Simulation summary

We ran r2SCAN+U on Sr<sub>4</sub>ScMoO<sub>8</sub> (P2/m) and found that its hole effective mass along b is 28 m₀. We ran DFT-r2SCAN on Pb6Sb2O13 (Imm2) and found that its m<sub>h</sub>* (∥ a) is 1.9 m₀, its effective hole mass along the crystallographic c axis is 9.8 m₀ and its hole effective mass along b is 10 m₀. We ran DFT-r2SCAN on Li2BeGeSe4 (I-4) and found that its m<sub>h</sub>* (ab plane) is 0.87 m₀ and its effective hole mass along the crystallographic c axis is 0.53 m₀. We ran DFT-r2SCAN on Rb<sub>3</sub>IrF<sub>7</sub> (Cm) and found that its m*<sub>h</sub> (10° off [10−1]) is 30 m₀, its hole effective mass along b is 32 m₀ and its m*<sub>h</sub> (7° off [101]) is 43 m₀.